When BaFePtP2 (F222) is calculated with MACE-MPA-0 (machine-learned potential), the heat of formation is -0.78 eV per atom.
We ran r²SCAN on VRh2 (I4/mmm) and found that its elastic modulus C13 is 207.4 GPa, its elastic modulus C33 is 363.6 GPa, its elastic modulus C44 is 125.5 GPa, its ν_VRH is 0.335, its longitudinal wave velocity of the polycrystalline aggregate is 5.968 km/s and its transverse elastic wave velocity in the polycrystal is 2.971 km/s.
When trigonal HfSnTi2S8 (P3m1, #156) is calculated with r²SCAN+rVV10, the theoretical minimum direct energy gap is 0.738 eV.
When triclinic GaAlBe2Si2As6 (P1, #1) is calculated with HSE06, the heat of formation is -0.37 eV per atom.
We ran rev-vdW-DF2+SOC on orthorhombic HoSCl (Pmmn, #59) (under 8 GPa pressure) and found that its magnetic moment per atom is 1.29 μ_B/atom.
When orthorhombic La4Ca4Sb3As (Amm2, #38) is calculated with PBEsol, the near-Fermi-level density of states (DOS, window half-width ≈ 0.4 eV) is 0.693 states/eV per atom.
When FePt2Ga (I4/mmm) (-2% uniaxial strain along [001]) is calculated with PBEsol+DMFT, the max. long-lived d moment (PM state) is 2.702 μB and the largest equal-time local magnetic moment of any d shell is 2.854 μB.
When tetragonal PbGe4SiN8 (I-4, #82) is calculated with PET-OMat-S (machine-learned potential), the V/N is 12.3 Å³/atom.
When tetragonal AgCoTi6 (I4/mmm, #139) is calculated with PBEsol, the elastic modulus C33 is 152.8 GPa, the elastic modulus C44 is 77.47 GPa, the ν_VRH is 0.332, the longitudinal wave velocity of the polycrystalline aggregate is 5.781 km/s, the transverse elastic wave velocity in the polycrystal is 2.899 km/s and the Debye temperature ΘD from the average sound velocity is 388.4 K.
When rhombohedral Ga7P4Sb3 (R3m, #160) (biaxial ε∥ = +0.75%, (11-20) plane) is calculated with r²SCAN, the V/N is 24.0 Å³/atom.
When K2ScInO4 (P-6m2) (-1% biaxial strain in the (0001) plane) is calculated with r²SCAN, the average electron effective mass is 0.51 m_0.
We ran HSE06+D3 on rhombohedral ZnAs2Te (R3m, #160) (remark: doubtful) and found that its average electron effective mass is 0.22 m_0.
We ran PBEsol on hexagonal GaZr6P2 (P-62m, #189) and found that its V/N is 18.8 Å³/atom.
When OsP4 (C2221) is calculated with MACE-MPA-0 (machine-learned potential), the G_VRH is 100.4 GPa, the E_Hill is 251.1 GPa, the ν_VRH is 0.250, the longitudinal wave velocity of the polycrystalline aggregate is 6.728 km/s, the transverse elastic wave velocity in the polycrystal is 3.883 km/s and the Debye temperature ΘD from the average sound velocity is 513.0 K.
When tetragonal In2Pt12ZrHf (I4/mmm, #139) (biaxial ε∥ = +4.5%, (110) plane) is calculated with HSE12s, the theoretical band gap is 0.00 eV.
When tetragonal AuCoTi6 (I4/mmm, #139) is calculated with PBEsol (remark: without LO-TO splitting), the top zone-centre optical mode is 291 cm-1.